When orthorhombic TlBaBiSnTe5 (Cmc21, no. 36) (temperature: 300) is calculated with PET-MAD, anharmonic (SCPH), on a structure that the potential relaxed and DFT didn't, the static frequency of the softest supercell mode at 300 K from SCPH with an MLIP is 11 cm-1, the static frequency of the softest cell-doubling mode at 300 K (SCPH, machine-learned potential) is 11 cm-1, the anharmonicity measure σ^A at 300 K (SCPH, MLIP) is 0.27, the vibrational free energy F_vib at T = 300 K (SCPH, ML potential) is -85.2 meV/atom and the onset temperature of phonon stability (SCPH, ML potential) is 0.0 K.